Simulation summary

HgTl (space group Pm-3m, No. 221) | r2SCAN meta-GGA | ΔE_f: -0.02 eV per atom
Na2GeS3 (space group P21/c, No. 14) | HSE06 hybrid DFT | lattice parameter a: 6.937 Å | b: 15.49 Å | unit cell dimension c: 5.826 Å | conventional unit cell angle β: 113.4 degrees
Mo2S3Te (space group C2/m, No. 12), neutral Mo(Te), 24-atom supercell | rVV10 | computed E_LUMO − E_HOMO: 0.025 eV
ZrPdSb (space group Pnma, No. 62), (001) facet, 11.9 Å thick | HISS | computed E_gap: 0.00 eV